DFT results

Calculations on RhYbLa₂O₆ [P2₁/c] with r²SCAN yield a mean Bader charge (La) of 2.13 e, a mean Bader charge (Yb) of 2.04 e, a mean Bader charge (Rh) of 1.36 e and a mean Bader charge (O) of -1.28 e.
With HSE06, we obtain for RhCuK₂Br₆ [Fm3̄m] a calculated least direct gap of 1.46 eV and a calculated band gap with spin-orbit coupling of 0.96 eV.
With HSE06, we obtain for C₄H₁₂F₃FeN₂O₄S [P1̄] a calculated least direct gap of 3.99 eV.
With r²SCAN, we obtain for AuRb₂H₃ [C2/c] a shear modulus of 5.4 GPa, a Young's modulus of 14.1 GPa, a Poisson ratio of 0.30, a density of 4.48 g/cm³, a hydrostatic bulk modulus of 10.8 GPa and a universal anisotropy index of 1.2.
Calculations on Fe₂O₉S₂ [C2/m] with r2SCAN+U yield an electron effective mass of 39.00 m_e.
With HSE06, we obtain for vacancy-ordered double perovskite SnCs₂Br₆ [Fm3̄m] a calculated least direct gap of 2.36 eV, a calculated band gap with spin-orbit coupling of 2.25 eV and a calculated least direct gap with spin-orbit coupling of 2.25 eV.
Calculations on Au₂CuSr₂ [Immm] with r²SCAN yield a colour CIELAB (L*) of 81, a colour CIELAB (a*) of 0.00, a colour CIELAB (b*) of 12 and a colour CIELAB (C*) of 12.
Calculations on LaFe2Al3 [P6/mmm] with r²SCAN yield a plasma frequency of 3.81 eV, a rms Fermi velocity of 4.13 ×10⁵ m/s, a resistivity times mean free path of 16.8 ×10⁻¹⁶ Ω m², a lowest plasma frequency of 3.77 eV, a highest plasma frequency of 3.84 eV and a resistivity times mean free path along best axis of 15.2 ×10⁻¹⁶ Ω m².